Computed values

r2SCAN+rVV10 run on h-BN-like ZnO with 25% Be substitution on the cation sublattice, layers constrained to be planar, clamped to the wurtzite phase's (0001) plane at 0% biaxial strain, one quasi-random Zn36Be12O48 cell finished: Q_Bader(Zn), mean = 1.30 e, Q_Bader(Be), mean = 1.76 e, Q_Bader(O), mean = -1.42 e
r2SCAN+rVV10 run on cubic rocksalt (B1) ZnO with lithium and boron substituting 8.33% and 8.33% of the cations, respectively, stress-free, one quasi-random Zn40Li4B4O48 cell finished: Q_Bader(Zn), mean = 1.33 e, Q_Bader(B), mean = 2.41 e, Q_Bader(Li), mean = 0.90 e, Q_Bader(O), mean = -1.39 e
r2SCAN+rVV10 run on polar Pca2₁ ZrO2 with cation-site fractions of 6.25% Zn and 6.25% W, stress-free, one quasi-random Zr28Zn2W2O64 cell finished: Q_Bader(Zn), mean = 1.41 e, Q_Bader(Zr), mean = 2.69 e, Q_Bader(W), mean = 3.14 e, Q_Bader(O), mean = -1.32 e